Simulation summary

When Sn_Mg^{×} (site 1 of 3) in SnMg4Si3N8 (C2, no. 5) (32-site supercell, all Δμ = 0 relative to the elemental phases) is calculated with PBE+D3(BJ) (remark: doubtful: it includes the strain energy of another functional's geometry), the formation energy E_f is 4.13 eV.
We ran DFT (LDA) on a neutral Se vacancy (site 5 of 7) in W3MoSSe7 (P3m1) (36-atom cell, from the pure elements) (remark: doubtful: it includes the strain energy of another functional's geometry) and found that its formation energy E_f is 3.16 eV.
When v_Ni^{×} in C16 NiZr2 (I4/mcm, no. 140) (Ni-rich limit, 24-atom supercell) is calculated with DFT-r2SCAN (remark: doubtful: it includes the strain energy of another functional's geometry), the formation energy E_f is 1.97 eV.
When S_Se^{×} in ZrSSe (P3m1, no. 156) (27-site supercell, all Δμ = 0 relative to the elemental phases) is calculated with PET-OMat-S (machine-learned potential) (remark: doubtful: it includes the strain energy of another functional's geometry), the formation energy E_f is -0.35 eV.
When v_Co^{×} in Al2CuCo (P4/mmm, no. 123) (32-site supercell, all Δμ = 0 relative to the elemental phases) is calculated with DFT-PBEsol, the formation energy E_f is 1.02 eV.
When v_Se^{×} in sulvanite-type copper tantalum selenide (P-43m, no. 215) (32-site supercell, all Δμ = 0 relative to the elemental phases) is calculated with TPSS (remark: doubtful: it includes the strain energy of another functional's geometry), the formation energy E_f is 3.69 eV.
We ran TPSS on a neutral C interstitial in Nb2SC MAX phase (P63/mmc) (32-atom cell, from the pure elements) (remark: doubtful: it includes the strain energy of another functional's geometry) and found that its formation energy E_f is 3.84 eV.
When v_As^{×} (next to 2 Al and 2 In) in AlGaInAs3 (Imm2, no. 44) (30-site supercell, all Δμ = 0 relative to the elemental phases) is calculated with DFT (LDA) (remark: doubtful: it includes the strain energy of another functional's geometry), the formation energy E_f is 3.17 eV.
We ran DFT (LDA) on Cu_i^{×} in copper aluminum ditelluride (CuAlTe2) (R3m, no. 160) (28-site supercell, all Δμ = 0 relative to the elemental phases) (remark: doubtful: it includes the strain energy of another functional's geometry) and found that its formation energy E_f is 1.02 eV.
When a neutral Cl vacancy (3-fold site) in BaCl2 (Pnma) (24-atom cell, Cl-rich) is calculated with DFT-r2SCAN (remark: doubtful: it includes the strain energy of another functional's geometry), the formation energy E_f is 4.79 eV.
We ran DFT-PBE on Al_i^{×} in Al4GaAs3Sb2 (Cm, no. 8) (30-site supercell, all Δμ = 0 relative to the elemental phases) (remark: doubtful) and found that its formation energy E_f is 2.35 eV.
When v_C^{×} (site 3 of 3) in Si6C5Ge (R3, no. 146) (24-site supercell, all Δμ = 0 relative to the elemental phases) is calculated with DFT-PBEsol, the formation energy E_f is 3.10 eV.
We ran DFT-PBEsol on a neutral H interstitial in ThB6 (Pm-3m) (28-atom cell, B-rich) and found that its formation energy E_f is 1.06 eV.
When H_i^{×} in Al9Nb2Ta (Immm, no. 71) (36-site supercell, all Δμ = 0 relative to the elemental phases) is calculated with DFT-PBEsol, the formation energy E_f is 0.47 eV.
When v_Na^{×} in Ag6LiNa (C2/m, no. 12) (32-site supercell, all Δμ = 0 relative to the elemental phases) is calculated with DFT-PBEsol (remark: doubtful: it includes the strain energy of another functional's geometry), the formation energy E_f is 1.36 eV.
When a neutral Nb vacancy (next to 3 C and 3 N) in Nb3CN2 (P-6m2) (24-atom cell, from the pure elements) is calculated with PET-OMat-S (machine-learned potential), the formation energy E_f is 5.04 eV.
When v_O^{×} (site 4 of 4) in Ru2CaSrO6 (Amm2, no. 38) (30-site supercell, all Δμ = 0 relative to the elemental phases) is calculated with DFT-PBE (remark: doubtful: it includes the strain energy of another functional's geometry), the formation energy E_f is 3.34 eV.
We ran DFT-PBE on v_Si^{×} in tetragonal tungsten disilicide (W-rich limit, 27-atom supercell) (remark: doubtful: it includes the strain energy of another functional's geometry) and found that its formation energy E_f is 1.98 eV.
We ran vdW-DF on v_C^{×} (next to 1 Si) in GeSi3C3Sn (P3m1, no. 156) (32-site supercell, all Δμ = 0 relative to the elemental phases) (remark: doubtful: it includes the strain energy of another functional's geometry) and found that its formation energy E_f is -1.45 eV.
We ran PBEsol+D3 on Cu_i^{×} in trigonal selenium (27-site supercell, all Δμ = 0 relative to the elemental phases) (remark: doubtful) and found that its formation energy E_f is 1.39 eV.
When Sb_Zn^{×} (site 5 of 6) in GaZn2Li2Sb (Pm, no. 6) (36-site supercell, all Δμ = 0 relative to the elemental phases) is calculated with r²SCAN+SOC (remark: doubtful: it includes the strain energy of another functional's geometry), the formation energy E_f is 0.60 eV.
We ran optB88-vdW on v_Ti^{×} in PtTiSe4 (P-3m1, no. 164) (24-site supercell, all Δμ = 0 relative to the elemental phases) and found that its formation energy E_f is 5.26 eV.
When v_Co^{×} in CoMnY (Imma, no. 74) (36-site supercell, all Δμ = 0 relative to the elemental phases) is calculated with DFT-PBEsol, the formation energy E_f is 2.35 eV.
We ran PET-MAD-S 1.6 (machine-learned potential) on v_Hf^{×} (6-fold site) in WHfN2 (P3, no. 143) (36-site supercell, all Δμ = 0 relative to the elemental phases) and found that its formation energy E_f is 3.59 eV.